| Formula | System | Functional | Bader charge of the reacting O atom at the transition state [e] | Bader charge of the reacting H atom at the transition state [e] | Bader charge of the reacting Al atom at the transition state [e] | Bader charge of the reacting C atom at the transition state [e] |
|---|---|---|---|---|---|---|
| α-cristobalite SiO2(101) with single silanols (one OH per surface Si) at 4.9 per nm² | reaction O-H* + AlMe2Cl → O-AlMeCl* + CH4 (first ligand exchange), 1.63 nm² slab cell | r2SCAN+rVV10 | -1.58 | 0.52 | 2.45 | -0.72 |